DFT results

At the r2SCAN level, an O atom (bonded to 4 Zn; 2.93 Å from the defect) at an O vacancy holding two H (charge 0; as two H on metals; the missing O was bonded to 4 Zn; nearest metals Zn at 1.6 Å, Zn at 2.1 Å, Zn at 2.1 Å, Zn at 2.7 Å and Zn at 3.5 Å) in amorphous gallium-zinc oxide (1:5 Ga:Zn) (remark: such values missed their lab check; a learned potential made the glass; includes a lasting rearrangement of the glass) shows a nuclear quadrupole coupling constant C_Q of ¹⁷O of -2.19 MHz and a η (EFG) of 0.80. At the HSE06 + transition-state theory with r2SCAN prefactors level, O vacancy in amorphous In–Ga–Zn–O with a cation ratio In:Ga:Zn of 10:1:1 (structure 7, 177 atoms per cell) (remark: a learned potential made the glass; not checked against measurements; corrected for the glass's own relaxation) shows a base-10 logarithm of the defect diffusivity in cm²/s at 200 °C, Fermi energy at the conduction band edge, with trapping at charge 0 of -14.3.